Simulation summary

ScAsO3 [R3m] by r2SCAN → hole mass (harmonic mean over directions) 1.859 m_e, shear modulus (Hill average) 32.53 GPa, Young's modulus (Hill average) 87.44 GPa, elastic constant C11 189.2 GPa, elastic constant C12 108.7 GPa
Al3B2P3As2 [R3m] by mTASK → hole mass (harmonic mean over directions) 0.360 m_e
Hg2Mg3Se3Te2 [Cm] by r2SCAN (remark: doubtful) → hole mass (harmonic mean over directions) 0.499 m_e
wurtzite magnesium telluride by r2SCAN → hole mass (harmonic mean over directions) 0.507 m_e, shear modulus (Hill average) 13.47 GPa, Young's modulus (Hill average) 36.12 GPa, elastic constant C11 57.08 GPa, elastic constant C12 30.95 GPa
tetragonal scheelite BVO, uniaxial strain ε = -3% along [001] by r2SCAN → hole mass (harmonic mean over directions) 1.087 m_e, energy relative to the unstrained cell 4.745 meV/atom, uniaxial stress, positive in tension -4.019 GPa
RuBaO4 [I41/amd] by PBEsol (remark: doubtful) → hole mass (harmonic mean over directions) 4.574 m_e
Au4InGaAl2S8 [Amm2] by TASK → hole mass (harmonic mean over directions) 0.526 m_e
TiSiC2 [P63mc], uniaxial strain ε = +0.75% along [11-20] by r2SCAN (remark: doubtful) → hole mass (harmonic mean over directions) 1.519 m_e
FeN3O3Br [P63mc] by r2SCAN+rVV10 (remark: doubtful) → hole mass (harmonic mean over directions) 4.776 m_e
Sr12Si3GeO4 [Pm] by PBEsol (remark: doubtful: the gap is so narrow that the bands may be inverted) → hole mass (harmonic mean over directions) 0.140 m_e
Sc3Ga2Al3P8 [Cmm2], -1.6% biaxial strain in the (001) plane by r2SCAN (remark: doubtful) → hole mass (harmonic mean over directions) 1.311 m_e
β-oxygen [R-3m], (0001) plane strained biaxially by -1% by TM (remark: doubtful) → hole mass (harmonic mean over directions) 4.562 m_e
CsCl-type cesium bromide, -2.4% biaxial (110) strain at constant perpendicular cell length by LDA → hole mass (harmonic mean over directions) 0.827 m_e, energy relative to the unstrained cell 7.118 meV/atom, mean in-plane stress, positive in tension -1.446 GPa
Al4PBiSb2 [I-42m] by PBEsol → hole mass (harmonic mean over directions) 0.155 m_e
Cd3MgTeSe3 [Cm] by PBEsol → hole mass (harmonic mean over directions) 0.271 m_e
InAl3BP5 [R3m] by PBEsol (remark: doubtful: the gap is so narrow that the bands may be inverted) → hole mass (harmonic mean over directions) 0.332 m_e
Ag3Rb2CsAs2 [R-3m], -4.5% biaxial (0001) strain at constant perpendicular cell length by LAK → hole mass (harmonic mean over directions) 0.575 m_e
Na5H4F [R-3m] by r2SCAN → hole mass (harmonic mean over directions) 2.349 m_e
Zn2SrTl2S4 [C2/m] by PBEsol → hole mass (harmonic mean over directions) 0.477 m_e, shear modulus (Hill average) 11.64 GPa, Young's modulus (Hill average) 30.89 GPa, Poisson's ratio (Hill average) 0.327, longitudinal speed of sound in a polycrystal 2.813 km/s
ZnHgMg2S4 [I-42m], strained +1.5% in shear between [100] and [001] by vdW-DF-cx → hole mass (harmonic mean over directions) 0.458 m_e
K2MgSiSe4 [I-42m] by mBEEF → hole mass (harmonic mean over directions) 1.456 m_e
PbHfSi2O8 [P3] by r2SCAN (remark: doubtful) → hole mass (harmonic mean over directions) 3.455 m_e
carbon disulfide [P42/mnm], (001) plane strained biaxially by +0.75% by r2SCAN+D3(BJ) (remark: doubtful) → hole mass (harmonic mean over directions) 1.317 m_e
PbZn3Se3Te [Imm2], on the lattice of CdZn3Se3Te by r2SCAN (remark: doubtful: the gap is so narrow that the bands may be inverted) → hole mass (harmonic mean over directions) 0.404 m_e
Mg6Ca3Sb2NAs3 [P31m] by BEEF-vdW → hole mass (harmonic mean over directions) 0.384 m_e
selenium trioxide [Cmcm], at a pressure of 1 GPa by rev-vdW-DF2 (remark: doubtful) → hole mass (harmonic mean over directions) 2.659 m_e
Al5GaP5N [P3m1] by MS1 → hole mass (harmonic mean over directions) 0.378 m_e
Al3In2N5 [C2/m], +2% biaxial (001) strain at constant perpendicular cell length by r2SCAN → hole mass (harmonic mean over directions) 0.597 m_e, energy relative to the unstrained cell 12.51 meV/atom, mean in-plane stress, positive in tension 9.795 GPa
silicon carbide [P3m1], uniaxial strain ε = +1% along [1-100] by r2SCAN → hole mass (harmonic mean over directions) 0.635 m_e, median energy of the optical transitions 7.954 eV, energy relative to the unstrained cell 1.567 meV/atom, uniaxial stress, positive in tension 4.940 GPa; vs lab value: unstrained SiC (alpha, wurtzite, P63mc): hole mass = 1 m_e (300 K)
stannite-type InMn2CuSe4 [I-42m], uniaxial strain ε = -1% along [110] by r2SCAN+rVV10 → hole mass (harmonic mean over directions) 1.107 m_e, largest spin moment on one atom 4.326 μB, energy relative to the unstrained cell 0.391 meV/atom, uniaxial stress, positive in tension -0.510 GPa
C6H2B2Cl2S4 [P-1], at a pressure of 2 GPa by rVV10 (remark: doubtful) → hole mass (harmonic mean over directions) 0.833 m_e
SnTiMg4O8 [P-1], -1.5% biaxial (001) strain at constant perpendicular cell length by PBEsol (remark: doubtful) → hole mass (harmonic mean over directions) 2.071 m_e